{"formula": "a shorted capacitor of tetragonal (P4mm) BaTiO3 (001) between Au(001) electrodes", "case": "17 cation planes thick, ending in TiO2, fcc Au strained to fit the film, abrupt single-domain model, at the interface that the polarization points away from", "xc": "r2SCAN+rVV10", "remark": "not checked against measurements", "Ti(film)–Au(electrode) contacts per unit interface area [per nm²]": 25.4, "shortest Ti(film)–Au(electrode) distance [Å]": 3.23, "average Ti(film)–Au(electrode) bond length [Å]": 3.23}